First-principles data

HSEsol predicts that orthorhombic Al2SnO4 (Ama2) has a net spin moment of 0.00 μ_B/atom.
r²SCAN predicts that tetragonal Mn4Fe2Ga3 (I4/mmm) has a ρ of 7.28 g/cm^3, an energy above the lowest-energy combination of other phases of 97 meV/atom, a crystal binding energy relative to isolated atoms of 3.50 eV/atom and a N(EF) of 0.49 per eV per atom.